Simulation summary

crystal  space group  case  theory  net moment [μB per atom]
Sc2MnNi3  Cmmm  -  MS-B86bl  0.72
Y2Fe3Al  R-3m  -  DFT (r2SCAN)  0.00
RuCo8  I4/mmm  -  DFT (LDA)  1.19
Sr3MgFe2O9  P-3m1  (0001) in-plane biaxial strain of -1.5%  DFT (PBEsol)  0.00